First-principles data

1. cubic AgNi₃N (Pm-3m), biaxially strained by +3% in the (001) plane: HSE06 calculated band gap 0.00 eV
2. Na2ZnGeTe4 (I-4): r2SCAN calculated band gap 1.34 eV
3. tetragonal GaCuCl₄ (I-4), biaxially strained by -1% in the (001) plane: HSE06 calculated band gap 3.89 eV
4. cubic spinel zinc silicate: HSE06 calculated band gap 4.58 eV [experiment: Zn2SiO4 (willemite, R-3): band gap = 5.4 eV]
5. Sc3Ga (I4/mmm): HSE06 calculated band gap 0.00 eV
6. Al2BPAs2 (P3m1), at 9 GPa: LDA (VWN) calculated band gap 0.40 eV
7. cubic GaAg₃ (Pm-3m), biaxially strained by -0.8% in the (111) plane: rSCAN calculated band gap 0.00 eV
8. Pb3Sn2Se5 (R-3m): r2SCAN calculated band gap 0.16 eV